## amorphous In-Ga-Zn oxide (In:Ga:Zn = 3:2:1), O atom (bonded to 2 In and 2 Zn; to 3 In and 2 Zn without the defect; 3.49 Å from the defect) at an O vacancy holding two H (charge +2; as one H on metal and a hydroxyl; the missing O was bonded to 2 In and 1 Ga; nearest metals In at 2.0 Å, In at 2.1 Å, Ga at 2.8 Å, Ga at 3.0 Å and Ga at 3.4 Å)
r2SCAN results
remark: such values missed their lab check; a learned potential made the glass
quadrupole coupling C_Q of ¹⁷O: -3.70 MHz
field-gradient asymmetry η: 0.64